DFT results

1. TiN (space group Fm-3m), under uniaxial strain perpendicular to (111), in-plane lattice parameters fixed: r2SCAN meta-GGA (remark: past the first instability in r2SCAN) separation of the titanium–nitrogen neighbours most extended by the load at 15% applied tensile strain 2.227 Å, separation of the titanium–nitrogen neighbours most extended by the load at 18% applied tensile strain 2.250 Å, separation of the titanium–nitrogen neighbours most extended by the load at 21% applied tensile strain 2.273 Å, separation of the titanium–nitrogen neighbours most extended by the load at 24% applied tensile strain 2.297 Å, separation of the titanium–nitrogen neighbours most extended by the load at 27% applied tensile strain 2.322 Å, separation of the titanium–nitrogen neighbours most extended by the load at 30% applied tensile strain 2.346 Å